DFT results

With DFT (r2SCAN), we obtain for La3Pt8Ag (space group #160) an ε_2^inter(3 eV) of 15 and an ε_2^inter(5 eV) of 9.0.
Calculations on SrMgPd5P2 (space group #123) with DFT (r2SCAN) (remark: metallic, and in good metals electrons carry most of the heat) yield a bulk modulus divided by modulus of rigidity of 2.36, a compressional wave velocity of 4.99 km/s, a transverse elastic wave velocity v_t of 2.60 km/s, an average acoustic velocity of 2.90 km/s, a θ_D of 341 K and a minimal lattice thermal conductivity (k_min) of 0.88 W/mK.
With r²SCAN+rVV10, we obtain for C4H9N3O6 (space group #1) an electron density-of-states effective mass of 11 m_0, an effective density of states in the conduction band at room temperature of 9.2e+20 cm^-3, a ΔE to next CB of 0.10 eV, a valence-band density-of-states effective mass of 21 m_0, a VB effective density of states at room temperature of 2.5e+21 cm^-3 and an energy separation ΔE to the next valence band of 0.07 eV.
Calculations on Mn3CrSe6 (space group #146) with DFT (r2SCAN) yield a g(E_F) of 0.29 per eV per atom.
Calculations on Mg2CuAg5 (space group #55) with DFT (r2SCAN) yield a computed bandgap of 0.0 eV.
Calculations on SrCu2SiS4 (space group I-42m) with DFT (r2SCAN) yield an elastic stiffness constant C11 of 111 GPa, an elastic stiffness constant C12 of 72.1 GPa, an elastic stiffness constant C13 of 55.5 GPa, an elastic stiffness constant C33 of 58.5 GPa, an elastic stiffness constant C44 of 30.0 GPa and an elastic stiffness constant C66 of 35.6 GPa.
Calculations on C10H15Cl2CrO (space group P-1) with r²SCAN+rVV10 yield a mean net atomic charge of Cr from Bader analysis of 1.73 e, a mean net atomic charge of H from Bader analysis of 0.05 e, a mean net atomic charge of C from Bader analysis of -0.06 e, a mean net atomic charge of O from Bader analysis of -0.72 e and a mean net atomic charge of Cl from Bader analysis of -0.58 e.
With DFT (r2SCAN), we obtain for La5ZnSn2 (space group I4/mcm) a volume of 32 A^3/atom.
Calculations on La2Ir5B2 (space group R-3m) with DFT (r2SCAN) yield a partial DOS of La 5d states at E_F per eV and La atom of 0.24, a partial DOS of La 4f states at E_F per eV and La atom of 0.043, a partial DOS of Ir 5d states at E_F per eV and Ir atom of 0.26 and a partial DOS of B 2p states at E_F per eV and B atom of 0.17.
Calculations on Hf2MoAl (space group #225) with DFT (r2SCAN) yield an unscreened plasma frequency of 3.65 eV, a v_F,rms of 4.01 ×10⁵ m/s and a product of electrical resistivity ρ and carrier mean free path λ of 15.9 ×10⁻¹⁶ Ω m².
With DFT (r2SCAN), we obtain for Ba2OsH6 (space group #225) a mean Bader basin volume V_Bader of Ba of 26.4 Å³, a mean Bader basin volume V_Bader of Os of 19.2 Å³ and a mean Bader basin volume V_Bader of H of 9.8 Å³.
Calculations on LiHgPaCl6 (space group P-31c) with hybrid DFT (HSE06) yield a computed bandgap of 2.0 eV.
Calculations on Ni2AuAl2 (space group #127) with DFT (r2SCAN) yield a computed bandgap of 0.0 eV.
With DFT (r2SCAN), we obtain for LiDyP4O12 (space group #15) (remark: 4f levels left out) a computed bandgap of 6.9 eV.
Calculations on NiAu2Sb6 (space group #162) with r²SCAN+rVV10 yield an absolute value of the nuclear quadrupole coupling constant of antimony of 97.6 MHz and a highest pure quadrupole resonance frequency of antimony of 27.5 MHz.
With r²SCAN shifted to the HSE06 gap, we obtain for Ba4La2RuSbO12 (space group C2/m) a long-wavelength refractive index of 2.07, a clamped-ion dielectric permittivity ε(∞) of 4.29, an index of refraction at 589 nm of 2.14, a long-wavelength refractive-index anisotropy of 0.018, a birefringence at a wavelength of 589 nm of 0.035 and an Abbe no. of 18.